SnSi3Ge4 (Cc) was studied in SCAN (remark: doubtful: it includes the strain energy of another functional's geometry), where its formation energy equals 0.09 eV per atom. GeHf₃C₃Sn (R3m, No. 160) was studied in TPSS (remark: doubtful: it includes the strain energy of another functional's geometry), where its formation energy equals 0.03 eV per atom. Ta2NbMoSe8 (P3m1) was studied in vdW-DF-cx (remark: doubtful: it includes the strain energy of another functional's geometry), where its formation energy equals -0.79 eV per atom. Co₂NiCu (Cm, No. 8) was studied in DFT (r2SCAN) (remark: doubtful: it includes the strain energy of another functional's geometry), where its formation energy equals 0.14 eV per atom. Within DFT (PBE), ErFe₆Ge₆ (P6/mmm, No. 191) is found to have a formation energy of -0.29 eV per atom. Within PET-OMat-S (machine-learned potential), Ca₃PBi (P-6m2, No. 187) is found to have a formation energy of -0.78 eV per atom. A 2D slab of Mg₂SnSe₆S was studied in DFT (PBE), where its formation energy equals -0.47 eV per atom. Within DFT (LDA), BiSbSe₂Te (R3m, No. 160) is found to have a formation energy of -0.20 eV per atom. NaScTi₂O₆ (I-42m, No. 121) was studied in BLYP (remark: doubtful: it includes the strain energy of another functional's geometry), where its formation energy equals -3.13 eV per atom. BaAl₂ZrO₆ (P4/mmm, No. 123) was studied in PW91, where its formation energy equals -3.11 eV per atom. Within MACE-MPA-0 (machine-learned potential), VMoAs2 (P-6m2) is found to have a formation energy of -0.16 eV per atom. Within PET-OMat-S (machine-learned potential), Zr₃S₄Se₂ (P-3m1, No. 164) (remark: doubtful: it includes the strain energy of another functional's geometry) is found to have a formation energy of -1.47 eV per atom.